DFT results

| Formula | System | Functional | Remark | Result |
|---|---|---|---|---|
| amorphous SiO₂ with 4.1 OH/nm² | band of the Si-O stretch of OH bonded to Si (mixed with the motion of the slab's own bonds; one mode per cell) at the reacting site before the step O-H* + O-Hf(OMe)3* → (O)2Hf(OMe)2* + MeOH (earlier: Hf(OMe)4 monomer binds at O-H and loses OMe as MeOH), supercell cross-section 1.5 nm² | DFT-PBEsol | not checked against measurements; one small patch, and a learned potential made the glass | infrared intensity per cell for polarization perpendicular to the surface 6.7 km/mol |
| Ru(0001) (clean) | band of the symmetric C-H stretch of CH3 bonded to three Ru (one mode per cell) at the reacting site after the step AlMe2(OiPr) → AlMe(OiPr)* + Me*, supercell cross-section 1.0 nm² | DFT-PBEsol | not checked against measurements; the product may have lower forms | infrared intensity per cell for polarization perpendicular to the surface 0.0 km/mol |
| hydroxylated (001)-oriented monoclinic HfO₂ surface with 7.6 × 10¹⁴ bridging OH/cm² | band of the Mo-O stretch of O bonded to Hf and Mo (one mode per cell) at the reacting site before the step O-H* + O-MoO2Cl* → (O)2MoO2* + HCl (earlier: MoO2Cl2 binds at O-H and loses Cl as HCl), supercell cross-section 1.1 nm² | r2SCAN+rVV10 | not checked against measurements | infrared intensity per cell for polarization perpendicular to the surface 20 km/mol |
| β-Si₃N₄(0001) with NH₂ and NH coverages of 6.0 and 6.0 nm⁻² | band of the C-C stretch of CH3 bonded to C (mixed with the rock of CH3 bonded to C; skeletal bend at C bonded to three C and N; the highest in wavenumber of 3 such; 4 modes per cell) at the reacting site after the step N-H* + Mo(NtBu)2(NMe2)2 → N-Mo(NtBu)2(NMe2)* + HNMe2, supercell cross-section 1.5 nm² | DFT-PBEsol | not checked against measurements; the product may have lower forms; rough, from few k-points | infrared band strength per cell, summed over the two in-plane axes 85 km/mol |
| silicon (001) (clean, 2x1 reconstruction) | band of the symmetric stretch of H bonded to two Si (one mode per cell) at the reacting site after the step Si2H6(g) → Si2H5* + H* (at the two atoms of one dimer (bare Si and bare Si)), supercell cross-section 2.4 nm² | r2SCAN+rVV10 | not checked against measurements; the product may have lower forms | infrared intensity per cell for polarization perpendicular to the surface 13 km/mol |
| hydroxylated alpha-Al₂O₃ (0001) carrying 15.3 × 10¹⁴ bridging OH/cm² | band of the antisymmetric C-H stretch of CH3 bonded to Si (4 modes per cell) at the reacting site before the step O-H* + O-SiMe2(NMe2)* → (O)2SiMe2* + HNMe2 (earlier: SiMe2(NMe2)2 binds at O-H and loses NMe2 as HNMe2), supercell cross-section 1.4 nm² | DFT-PBEsol | not checked against measurements | infrared intensity per cell for polarization perpendicular to the surface 18 km/mol |
| zincblende ZnS(110) surface with one H₂S adsorbed per surface Zn atom and 1/3 of the molecules dissociated to SH + H | band of the S-H stretch of weakly hydrogen-bonded SH bonded to three Zn (one mode per cell) at the reacting site before the step S-H* + HfCl4 → S-HfCl3* + HCl, supercell cross-section 1.2 nm² | DFT-PBEsol | not checked against measurements; rough, from few k-points | infrared band strength per cell, summed over the two in-plane axes 480 km/mol |
| amorphous InGaZnO₄ with 6.9 OH/nm² | band of the twist of SiH2 bonded to two O (mixed with the torsion of OH bonded to Si; one mode per cell) at the reacting site after the step O-SiH2(NEt2)* + H2O → O-SiH2(OH)* + HNEt2 (earlier: SiH2(NEt2)2 binds at O-H and loses NEt2 as HNEt2), supercell cross-section 1.2 nm² | DFT-PBEsol | not checked against measurements; one small patch, and a learned potential made the glass; the product may have lower forms; rough, from few k-points | infrared band strength per cell, summed over the two in-plane axes 9.5 km/mol |
| Mo(110) (clean) | band of the Si-Cl stretch of Cl bonded to Mo and Si (mixed with the Mo-Si stretch of Si bonded to three Cl and Mo; one mode per cell) at the reacting site after the step SiCl4 → SiCl3* + Cl*, supercell cross-section 1.1 nm² | DFT-PBEsol | not checked against measurements; the product may have lower forms | infrared intensity per cell for polarization perpendicular to the surface 0.3 km/mol |
| bare Ir(111) | band of the rock of NH2 bonded to two Ir (2 modes per cell) at the reacting site after the step N2H4 → NH2* + NH2* (N2H4 dissociates at its N-N bond), 1.0 nm² cell | rev-vdW-DF2 | not checked against measurements; the product may have lower forms | infrared intensity per cell for polarization perpendicular to the surface 0.0 km/mol |
| germanium (001) (clean, 2x1 reconstruction) | band of the bend of GeH bonded to three Ge (2 modes per cell) at the reacting site after the step GeH4(g) → GeH3* + H* (at the two atoms of one dimer (bare Ge and bare Ge)), supercell cross-section 2.6 nm² | r2SCAN+rVV10 | not checked against measurements; the product may have lower forms | infrared intensity per cell for polarization perpendicular to the surface 0.3 km/mol |
| Al(111) (clean) | band of the antisymmetric deformation of CH3 bonded to N (mixed with the umbrella of CH3 bonded to N; 15 modes per cell) at the reacting site after the step Hf(NMe2)4 → Hf(NMe2)3* + NMe2*, supercell cross-section 1.1 nm² | r2SCAN+rVV10 | not checked against measurements; the product may have lower forms | infrared intensity per cell for polarization perpendicular to the surface 12 km/mol |
| clean TiN(100) slab | band of the symmetric Si-C stretch of CH3 bonded to Si (one mode per cell) at the reacting site after the step SiMe3Cl → SiMe3* + Cl*, supercell cross-section 1.2 nm² | rev-vdW-DF2 | not checked against measurements; the product may have lower forms | infrared intensity per cell for polarization perpendicular to the surface 0.1 km/mol |
| NH₂/H-terminated AlN(10-10) (one NH₂ on each surface Al, one H on each surface N) | band of the rock of NH2 bonded to Al and Mo (one mode per cell) at the reacting site after the step N-H* + MoO2Cl2 → N-MoO2Cl* + HCl, supercell cross-section 0.9 nm² | DFT-PBEsol | not checked against measurements; the product may have lower forms; less sure, as it couples to atoms that were held | infrared intensity per cell for polarization perpendicular to the surface 1.1 km/mol |
| Rh(111) (clean) | band of the Ti-Cl stretch of Cl bonded to Ti (one mode per cell) at the reacting site after the step TiCl4 → TiCl3* + Cl*, supercell cross-section 1.0 nm² | DFT-PBEsol | not checked against measurements; the product may have lower forms | infrared intensity per cell for polarization perpendicular to the surface 33 km/mol |
| bare W(110) | band of the bend of CH bonded to two C and Ru (mixed with the C-C stretch of CH bonded to two C and Ru; the highest in wavenumber of 6 such; 2 modes per cell) at the reacting site after the step RuCp2 → Ru(C5H5)* + C5H5*, 1.1 nm² cell | rev-vdW-DF2 | not checked against measurements; the product may have lower forms | infrared intensity per cell for polarization perpendicular to the surface 0.0 km/mol |